[vdW-DF2] Hf1 I1 P1 [P3m1, no. 156]: volume = 30.6 Å³ per atom
[r2SCAN] B1 N3 Sc1 Y1 [C2/m, no. 12]: volume = 11.0 Å³ per atom